Calculated properties

Q: What does r2SCAN with independent particles and HSE06's gap give for F8 Ge1 Pd1 (C2) (gap: HSE06, wavelength: 589, thickness: 500)?
A: The electronic permittivity by independent particles is 2.96.

Task: estimate the r2SCAN+rVV10 with independent particles and HSE06's gap result for Tl2AgGaF6 (R-3) (gap: HSE06, wavelength: 589, thickness: 500).
Answer: electronic permittivity by independent particles 3.14